Computed values

r²SCAN with semicore states predicts that a Ga atom (bonded to 4 O at 1.80 to 1.90 Å) in amorphous InGaZnO4 quenched at 3 K/ps (melt-quench model no. 7, without defects) (remark: such values missed their lab check; a learned potential made the glass) has a quadrupole coupling C_Q of ⁷¹Ga of 20.1 MHz.

PBE0-D3(BJ)//ωB97X-D3(BJ) gives the gas-phase dissociation TiCpMe → TiCp + CH3 (remark: not checked against measurements; a ground state's spin is unsure) a bond dissociation energy at 0 K of 2.91 eV.

RPBE//rev-vdW-DF2 gives Mo(PhEt)2 adsorbed on Mo(110) precovered with 9.1 NH per nm² (1.75 nm² cell, PhEt: ethylbenzene) (remark: the same calculation in rev-vdW-DF2 missed its lab check on clean surfaces; the program warned about an electronic state) an adsorption energy (negative if bound) of 0.51 eV.

PBEsol on r²SCAN+rVV10 geometries gives a wurtzite AlN(0001) capacitor with short-circuited Pt(111) electrodes (10 cation planes in the film, lattice mismatch taken up by straining the fcc platinum, sharp-interface monodomain model) (remark: the same calculation in HSE06 missed its lab check; an electrode reconstructed) an electron barrier (interface that the polarization points away from) of 2.96 eV, an electron barrier (interface that the polarization points toward) of 2.99 eV, a hole barrier (interface that the polarization points away from) of 1.26 eV and a hole barrier (interface that the polarization points toward) of 1.24 eV.